Q: What does DD-r²SCANH with spin-orbit coupling give for tetragonal ordered Cd0.5Zn0.5Te (I-42d)?
A: The difference between the lowest direct and fundamental band gaps (E_dir − Eg) in DD-r2SCANH is 0.00 eV.